Crystal, Space group, Functional, Result
Po1 Sn1 Zr1, P4/nmm, r2SCAN+rVV10, absorption of a small sphere in water (400 to 700 nm) 9.0 μm²/μm³; absorption of a small sphere in water (700 to 1350 nm) 3.4 μm²/μm³
CuNi2Te4 (copper nickel telluride), Fd-3m, DFT-r2SCAN, "electrons per atom (filled shells, Te 5p) 4.3; band centre from the Fermi level (filled shells, Te 5p) -3.68 eV"
Ac2MgMnS5 (actinium magnesium manganese sulfide), Cmc21, DFT-r2SCAN, energy of formation -2.0 eV per atom
La-Au-Al compound La2Au5Al5, Pmmm, DFT-r2SCAN, colour CIELAB (L*) 82; colour CIELAB (a*) -1; colour CIELAB (b*) 5; colour CIELAB (C*) 5
Al12 B4 Fe1 Mg3 O36 Si4, Pm, r2SCAN+U, mean electron mass 1.60 electron masses
Br15 C4 Pr10, P-1, r2SCAN+rVV10, volume 30 Å³ per atom
FrLa2CuS4 (francium lanthanum copper sulfide), Cmcm, DFT-HSE06, computed band gap 1.9 eV
Mn2FeAl, Pmm2, DFT-r2SCAN, mean Bader charge (Mn) -0.03 e; mean Bader charge (Fe) -0.97 e; mean Bader charge (Al) 1.04 e
K2La2SnS6 (potassium lanthanum tin sulfide), C2/m, r2SCAN+rVV10, volume 29 Å³ per atom
Th4AmO10 (thorium americium oxide), I4/mmm, DFT-r2SCAN, plasma frequency 0.87 eV; rms Fermi velocity 2.00 ×10⁵ m/s; resistivity times mean free path 131 ×10⁻¹⁶ Ω m²; lowest plasma frequency 0.01 eV; highest plasma frequency 1.06 eV; resistivity times mean free path along best axis 87.4 ×10⁻¹⁶ Ω m²
BaCrSe3, C2221, r2SCAN+rVV10, nearest neighbours (Cr–Se) 2.48 Å; nearest neighbours (Ba–Se) 3.26 Å
Y4Ti2Nb2O15 (yttrium titanium niobium oxide), Imm2, DFT-r2SCAN, hole mass (along b) 1.9 m_e; hole mass (along a) 2.9 m_e; hole mass (along c) 4.4 m_e
Sr4SnN4, P-1, DFT-r2SCAN, nearest neighbours (Sn–N) 2.10 Å; nearest neighbours (Sr–N) 2.51 Å
Pt3Rh2Se10 (platinum rhodium selenide), P-3m1, r2SCAN+rVV10, reflectance (450 nm) 51 %; reflectance (550 nm) 48 %; reflectance (633 nm) 52 %; reflectance (650 nm) 51 %
Bi2HgPdO6 (bismuth mercury palladium oxide), R3, DFT-r2SCAN, "electrons per atom (filled shells, Pd 4d) 7.9; band centre from the valence band top (filled shells, Pd 4d) -3.89 eV; electrons per atom (filled shells, O 2p) 5.0; band centre from the valence band top (filled shells, O 2p) -3.15 eV"
LaIrF6 (lanthanum iridium fluoride), Fm-3m, DFT-r2SCAN, "electrons per atom (filled shells, F 2p) 5.5; band centre from the valence band top (filled shells, F 2p) -5.09 eV"
Ca6 Ge2 O1, P21/c, DFT-r2SCAN, energy of formation -1.1 eV per atom
PbMn2SnO6 (lead manganese tin oxide), R3, r2SCAN+U, effective density of valence states at 300 K 1.9e+20 per cm³; distance to the next valence band of its spin 0.11 eV; distance to the valence top of the other spin 0.27 eV
C1 Fe2 Ge2 Y1 Zr1, Cm, DFT-r2SCAN, mean Bader charge (Y) 1.68 e; mean Bader charge (Zr) 1.69 e; mean Bader charge (Fe) 0.25 e; mean Bader charge (Ge) -1.08 e; mean Bader charge (C) -1.72 e
WRh2Pt2, C2/m, DFT-r2SCAN, interband ε2 (3 eV) 25; interband ε2 (5 eV) 7.3
Rb3Na2PbF9, P-3m1, DFT-r2SCAN, nearest neighbours (Pb–F) 2.07 Å; nearest neighbours (Na–F) 2.18 Å; nearest neighbours (Rb–F) 2.73 Å
Nb-Pd-Cu compound NbPd8Cu2, C2/m, DFT-r2SCAN, "electrons per atom (filled shells, Nb 4d) 3.8; band centre from the Fermi level (filled shells, Nb 4d) -3.43 eV; electrons per atom (filled shells, Pd 4d) 9.3; band centre from the Fermi level (filled shells, Pd 4d) -2.95 eV; electrons per atom (filled shells, Cu 3d) 9.8; band centre from the Fermi level (filled shells, Cu 3d) -2.24 eV"
CaPaCl6 (calcium protactinium chloride), R-3, r2SCAN+rVV10, site moments (Pa) 0.93 μB
Ag-Zn compound AgZn2, Fd-3m, DFT-r2SCAN, mean Bader basin volume (Ag) 18.2 Å³; mean Bader basin volume (Zn) 13.3 Å³